| crystal | symmetry | case | method | remark | result |
|---|---|---|---|---|---|
| Mo$_{5}$W$_{2}$ | C2/m | - | PBEsol | - | shortest distance between two atoms 2.713 Å |
| ordered AlSe$_{0.5}$S$_{0.5}$ | P3m1 | As at the S position (AsS) (site 2 of 4), 1 out of 12 | PBE+D3(BJ) | doubtful | net spin moment of the cell 1.003 μB |
| wurtzite InN | P63mc | (10-10) surface, 6.1 Å film | PBEsol | - | mean distance to the nearest neighbour 2.068 Å; distance between the film's outermost nuclei 4.138 Å; shortest distance between two atoms 2.045 Å |
| W$_{2}$NbSi$_{6}$ | C2/m | (100) facet, film 16.0 angstroms in thickness | PBE | - | calculated band gap 0.00 eV |
| Ti$_{4}$ZrHfN$_{6}$ | C2/m | neutral missing N atom (VN) (next to 1 Hf, 3 Ti and 2 Zr), supercell of 24 atoms | LDA | - | density of states within about 0.4 eV of the Fermi level 0.394 states/eV per atom |
| Zn$_{6}$S$_{5}$Se | P3m1 | Cl at the S position (ClS) (site 1 of 5), doped with 20% chlorine | PBE | - | calculated widest gap near the Fermi level 0.472 eV; calculated gap between filled and empty levels 0.000 eV |
| BN | P-6m2 | 2D sheet, 3 layers thick | rev-vdW-DF2 | - | cleavage energy 0.38 J/m2 |
| Ni$_{2}$RuSi$_{6}$ | P-3m1 | - | PBEsol | - | volume 13.6 Å³/atom |
| rock-salt ZrC | Fm-3m | (001) facet, film 14.1 angstroms in thickness | PBE | - | mean distance to the nearest neighbour 2.307 Å; distance between the film's outermost nuclei 11.77 Å; shortest distance between two atoms 2.245 Å |
| CrB-type CaSi | - | (001) facet, film 7.8 angstroms in thickness | PBE | - | density of states within about 0.2 eV of the Fermi level 0.488 states/eV per atom |
| SiO$_{2}$ | - | (0001) surface slab, thickness ≈ 9 Å | PBEsol | - | calculated band gap 3.72 eV |
| VTiHfN$_{3}$ | P3m1 | - | PBE | doubtful; without LO-TO splitting | highest zone-center phonon frequency 564 cm-1 |
| Sn$_{8}$AuPt | C222 | (010) facet, film 11.8 angstroms in thickness | r2SCAN | - | surface energy 0.40 J/m2 |
| Al$_{2}$Ge$_{2}$O$_{7}$ | C2/c | (001) facet, film 4.6 angstroms in thickness | PBEsol | - | ionization energy 6.62 eV |
| MnVC | I-4m2 | (100) facet, film 3.9 angstroms in thickness | PBEsol | doubtful | surface energy 2.23 J/m2 |
| Al$_{7}$Cu | C2/m | neutral Cu-on-Al antisite (CuAl) (site 2 of 4), Cu-rich case, periodic cell with 32 atoms | PET-OMat-S (machine-learned potential) | - | formation energy -0.19 eV |
| Mo$_{2}$W$_{3}$Nb$_{2}$ | R3m | neutral missing W atom (VW) (next to 4 Mo, 4 Nb and 6 W), 28 atoms per supercell, pure elements as reference | MACE-MPA-0 (machine-learned potential) | - | formation energy 3.31 eV |
| ordered Ga$_{1.5}$Al$_{0.5}$O$_{3}$ | Cm | neutral Al-on-Ga antisite (AlGa) (site 1 of 3), 30 atoms per supercell, pure elements as reference | PBEsol | doubtful: it includes the strain energy of another functional's geometry | formation energy -2.81 eV |
| CdZr$_{3}$ | - | (111) surface slab, thickness ≈ 8 Å, Tl substituted for the outermost Cd | PBEsol | - | mean distance to the nearest neighbour 3.039 Å; height between the outermost atoms 5.403 Å; distance from a replaced site to the nearest atom of the rest of the film 3.110 Å |
| AlCoLiNaO$_{4}$ | Cm | - | r2SCAN | doubtful: it includes the strain energy of another functional's geometry | formation energy -2.22 eV/atom |
| ordered Sn$_{0.5}$Ge$_{0.5}$S$_{0.5}$Te$_{0.5}$ | Cm | - | r2SCAN | - | hole mass (harmonic mean over directions) 0.140 m_e |
| SnHfO$_{4}$ | Cmmm | (010) facet, film 3.4 angstroms in thickness | PBEsol | - | mean distance to the nearest neighbour 2.039 Å; distance between the film's outermost nuclei 2.580 Å; shortest distance between two atoms 2.024 Å |
| BiSb$_{3}$SeTe$_{5}$ | Cm | (010) facet, film 4.3 angstroms in thickness | PBEsol | - | mean distance to the nearest neighbour 2.734 Å; distance between the film's outermost nuclei 4.157 Å; shortest distance between two atoms 2.574 Å |
| B2 AlRu | Pm-3m | (110) facet, film 4.2 angstroms in thickness | PBE | - | density of states within about 0.2 eV of the Fermi level 1.482 states/eV per atom |